formula; space group; system; method; remark; result
bare Ru(0001) slab; -; inhibitor layer of thiophene (bound by thiophene → C4H4S*), simulation cell cross-section 1.57 nm²; optB88-vdW//r2SCAN+rVV10; "r2SCAN+rVV10 missed its lab check on layers' densities and losses; a denser layer of further products may form"; reaction energy per added molecule (from 1.9 to 2.5 per nm²) -2.08 eV
wurtzite CdSe; P6₃mc, #186; silicon on the selenium site, each chemical potential set to the energy per atom of the pure element; rev-vdW-DF2 with HSE06 band edges; not checked against measurements; "formation energy with Fermi level in mid gap 3.77 eV; most stable charge with Fermi level in mid gap 0.00 e"
gas-phase reaction B(NEt2)3 → BH(NEt2)2 + EtN=CHMe; -; -; transition-state theory on ωB97M-V//PBE0-D3(BJ); not checked against measurements; "log10 of the high-pressure rate constant in s⁻¹ (200 °C) -16.8; log10 of the high-pressure rate constant in s⁻¹ (300 °C) -11.3; log10 of the high-pressure rate constant in s⁻¹ (400 °C) -7.5"
tetragonal BaTiO3; P4mm; Cu on Ba's site, with the pure elements as reservoirs; hybrid DFT (HSE06); "the perfect host is probably unstable at 0 K; not checked against measurements"; "formation energy with Fermi level in mid gap 5.83 eV; most stable charge with Fermi level in mid gap 0.00 e; formation energy with Fermi level at valence band top (charge +1) 4.76 eV; formation energy with Fermi level at valence band top (charge 0) 5.83 eV; formation energy with Fermi level at valence band top (charge -1) 8.57 eV"
free-standing 2H-WSe₂ monolayer with an adsorbed Sc atom; -; -; rev-vdW-DF2; "the same atoms are lower as another defect; such values missed their lab check"; "transition level above valence band (+1/0) 0.79 eV; transition level below conduction band (+1/0) 0.81 eV; transition level relative to the vacuum level (+1/0) -4.52 eV; transition level above valence band (0/-1) 1.86 eV; transition level below conduction band (0/-1) -0.26 eV; transition level relative to the vacuum level (0/-1) -3.45 eV"
pair of neutral Mg and Sb atoms in vacuum; -; lowest state found, referenced to the free atoms; scalar-relativistic MP2; "not checked against measurements; less sure, as one determinant describes the pair poorly; the basis may hold a barely bound electron too tightly"; interaction energy (0.4 Å apart) 2203.6 eV
ZB GaAs; -; arsenic vacancy, total magnetic moment 0 μB for q = +3 and 1 μB for q = +2; HISS; "one charge is never the lowest (negative U); such values missed their lab check"; "relaxation energy (charge +3, from the geometry of charge +2) 0.42 eV; Huang Rhys factor (charge +3, from the geometry of charge +2) 31; effective phonon energy (charge +3, along the +3/+2 configuration coordinate) 13 meV; relaxation energy (charge +2, from the geometry of charge +3) 0.31 eV; Huang Rhys factor (charge +2, from the geometry of charge +3) 25; effective phonon energy (charge +2, along the +3/+2 configuration coordinate) 12 meV"
chlorine-passivated Si₀.₅Ge₀.₅(100)-(2×1) surface with a single Cl on every dimer atom; -; Ge2H6 adsorbed, simulation cell cross-section 1.22 nm²; r2SCAN+rVV10; "a lower, reacted state exists; one random arrangement of the alloy"; "change in the cell's dipole moment on adsorption (positive if its positive end points outward) -0.03 e Å; zero-point correction to the adsorption energy 0.02 eV; harmonic entropy of adsorption (250 °C, 1 bar) -139 J/(mol K)"
Ba-doped tetragonal (P42/nmc) Hf₀.₅Zr₀.₅O₂ with Ba on 6.25% of cation sites and compensating vacancies on 3.12% of O sites; -; fully relaxed Hf₁₅Zr₁₅Ba₂O₆₂ supercell, one special quasi-random structure; r2SCAN+rVV10; "this method missed its lab check; the tetragonal cell is distorted, and is tetragonal only on average"; energy relative to the polar Pca21 phase -3.2 meV per formula unit
rutile-type TiO₂ with 2 substitutional Al on the Ti sublattice and 1 vacancy on the O sublattice per 24-formula-unit cell; -; lowest arrangement found, stress-free, space group Amm2, the ideal rutile cell's axes a ≤ b; r2SCAN+rVV10; not checked against measurements; "lattice constant a 4.572 Å; lattice constant b 4.572 Å; lattice constant c 2.949 Å; volume per formula unit 30.82 Å³; largest deviation of a cell angle from 90° 0.7 degrees"
the gas-phase addition MoOF4 + HCl → Mo(OH)ClF4; -; -; ωB97X-D3(BJ); -; "Hirshfeld charge on the Mo in the first reactant 1.13 e; H-Cl distance (reacting bond in the second reactant) 1.28 Å; H-Cl Mayer bond order (reacting bond in the second reactant) 0.99"
AlH3(N(CH3)3) adsorbed on Co(0001); -; -; rev-vdW-DF2; this method missed its lab check on binding energies; "harmonic free energy of adsorption at 10 Pa (200 °C) -1.60 eV; harmonic free energy of adsorption at 10 Pa (300 °C) -1.34 eV; harmonic free energy of adsorption at 10 Pa (400 °C) -1.08 eV"